Calculated properties

At the optB88-vdW//rev-vdW-DF2 level, the surface reaction CH2OH_ads → CHOH_ads + H_ads on single-crystal Mo(111) (remark: the same calculation in rev-vdW-DF2 missed its lab check) shows an activation barrier relative to the adsorbed reactant of 0.69 eV.
At the rev-vdW-DF2 level, the surface reaction CCHC(C)CHCHCC_ads → CCHCCHCHCC_ads + C_ads over Ru(0001) (remark: this method missed its lab check) shows an activation barrier relative to the adsorbed reactant of 1.20 eV.
According to rev-vdW-DF2, cyclo[C(CHC)CCCHCH]* → CCHCHC(C)CHC* on Rh(211) (remark: this method missed its lab check) has an activation barrier relative to the adsorbed reactant of 0.50 eV.